Simulation summary

formula, symmetry, theory, logarithmic volume derivative of the magnetic moment, bulk modulus under hydrostatic loading [GPa]
Cr3 Ir1 V4, P4/mmm, DFT (r2SCAN), 4.64, 164
Cu2 Ga5 Ti4, P2/m, DFT (r2SCAN), 3.41, 123
Ti2IrGa3, P63/mmc, DFT (r2SCAN), 2.73, 139
Co6 Mg1 P4, P6̄m2, DFT (r2SCAN), 4.61, 209
C16H22Fe3N2O20P4, P-1, r2SCAN+rVV10, -0.11, 22.5
Al2 Ni3 Pt4, C2/m, DFT (r2SCAN), 2.61, 217
Hf1 Ir2 Mn1, P4/mmm, DFT (r2SCAN), 0.52, 220
Ir5 Mn1, Cm, DFT (r2SCAN), 1.07, 305
Sb1 Y2, P4/nmm, r2SCAN+rVV10, 2.02, 65.8
Co1 Cr1 V6, Pm3̄, DFT (r2SCAN), 8.93, 197
Al4 Ta1 V2, I4/mmm, DFT (r2SCAN), 2.06, 137
Ca11 O24 Re4, I4₁, DFT (r2SCAN), 0.12, 92.0
La2 O6 Rh1 Zn1, R3̄, DFT (r2SCAN), 0.13, 168
Ba9 Mg4 N1, I4/m, DFT (r2SCAN), 0.44, 13.8
Al1 V8, I4/mmm, DFT (r2SCAN), 8.26, 138
Au1 Ge3 La4, Pmm2, DFT (r2SCAN), -1.07, 65.0